Calculated properties

We ran PBEsol on Mn2 W1 (P6₃/mmc, hexagonal) and found that its density of electronic states g(E) within roughly 0.4 eV on either side of the Fermi level is 1.254 states/eV per atom.
When Cd1 Pb3 Se3 Te1 (P4mm, tetragonal) is calculated with PBEsol, the density of electronic states g(E) within roughly 0.4 eV on either side of the Fermi level is 0.109 states/eV per atom.
We ran r2SCAN+SOC on the neutral point defect V_Zr (site 3 of 3) in Se1 Te7 Ti1 Zr3 (P3m1, trigonal) (36-atom host supercell) and found that its density of electronic states g(E) within roughly 0.4 eV on either side of the Fermi level is 0.432 states/eV per atom.
We ran AM05 on Li1 O6 Ti3 (R3, rhombohedral) and found that its density of electronic states g(E) within roughly 0.4 eV on either side of the Fermi level is 0.462 states/eV per atom, its near-EF spin polarization is 25.81 % and its maximum spin magnetic moment on a single atom is 0.371 μB.